DFT results

YAgAl4Ge2 in R-3m, (10-10) surface, 4.9 Å thick film; DFT-HSE06; work function: 4.66 eV
LaRhPdIn2 in P4/nmm, (100) surface, 6.8 Å thick film; vdW-DF3-opt1; density of states within about 0.2 eV of the Fermi level: 0.675 states/eV per atom
Cu2Al3 in P-3m1, point defect Pb_Cu, site fraction 1/12; BLYP; density of states within about 0.4 eV of the Fermi level: 0.294 states/eV per atom
ScMnF5 in C2/c, neutral point defect F_i, 28-atom supercell, referenced to the pure elements; DFT-r2SCAN; formation energy: -3.07 eV
Pt5Pd3 in P4/mmm, (110) surface, 7.8 Å thick film; DFT-HSE06; density of states within about 0.2 eV of the Fermi level: 0.962 states/eV per atom
IrRh2Co4Ni in I4/mmm; MACE-MPA-0 (machine-learned potential); volume: 12.5 Å³ per atom
PbS in P63/mmc; DFT (LDA); elastic constant C44: 44.69 GPa; Poisson's ratio (Hill average): 0.308; longitudinal speed of sound in a polycrystal: 3.587 km/s; transverse speed of sound in a polycrystal: 1.891 km/s; elastic Debye temperature: 213.1 K [measured: PbS (Fm-3m): Poisson's ratio = 0.28 (300 K, ultrasonic pulse-echo), transverse speed of sound = 1900 m/s (300 K, ultrasonic pulse-echo), Debye temperature = 228 K; PbS (galena, Fm-3m): longitudinal speed of sound = 3.77 km/s (mean value for mineral)]
Al2TeSe4 in I4/m, neutral point defect Te_Se, supercell of 28 atoms; optB88-vdW; computed widest gap near the Fermi level: 1.242 eV; computed gap between filled and empty levels: 1.242 eV